First-principles data

* TlGaSeTe (P6̄m2, no. 187), -4.5% biaxial strain in the (0001) plane: rev-vdW-DF2 mean atomic volume 30.0 Å³ per atom
* Nb₄W₂CoNi (R3̄m, no. 166), +2% biaxial strain in the (0001) plane: LDA mean atomic volume 15.4 Å³ per atom
* Zr₂CdN (Cmcm, no. 63): PBEsol mean atomic volume 16.5 Å³ per atom
* Hf₅Ga₂C₃ (R3̄m, no. 166), -1.6% biaxial strain in the (10-10) plane: r2SCAN mean atomic volume 15.1 Å³ per atom
* Cr₈Ru (I4/mmm, no. 139), +1.5% biaxial strain in the (001) plane: PBEsol mean atomic volume 11.7 Å³ per atom
* Ga₆P₂NSb₃ (P3m1, no. 156): SevenNet-0 (machine-learned potential) mean atomic volume 23.6 Å³ per atom
* Cu₂SrSnSe₄ (I4̄2m, no. 121), at 4 GPa: TPSSh mean atomic volume 22.8 Å³ per atom
* Li₂SnS₂Se (Cmc2₁, no. 36): PET-OMAD-S+D3(BJ) (machine-learned potential) mean atomic volume 21.7 Å³ per atom
* Ba₃MnO₄ (R3̄c, no. 167): PET-OMat-S (machine-learned potential) mean atomic volume 19.8 Å³ per atom
* Fe₆Co₃PdNi₂ (P4/mmm, no. 123): SevenNet-0 (machine-learned potential) mean atomic volume 11.8 Å³ per atom
* NbW₃Se₆Te₂ (P6̄m2, no. 187), +1.6% uniaxial strain along [1-100]: rev-vdW-DF2 mean atomic volume 22.1 Å³ per atom
* ReMoPSb₃ (Cm, no. 8): HISS mean atomic volume 18.7 Å³ per atom
* ordered Si₀.₅Ge₀.₄Sn₀.₁ (Imm2, no. 44), +2.4% uniaxial strain along [001]: PET-OMat-S (machine-learned potential) mean atomic volume 23.3 Å³ per atom
* KMgBiI₆ (P312, no. 149): PBEsol mean atomic volume 43.0 Å³ per atom
* ScZr5 (Cm), at 1 GPa: PBEsol mean atomic volume 22.3 Å³ per atom
* ordered Hf₀.₅Ti₀.₅Br₃ (Fm3̄m, no. 225): PBEsol (remark: not the ground state) mean atomic volume 34.7 Å³ per atom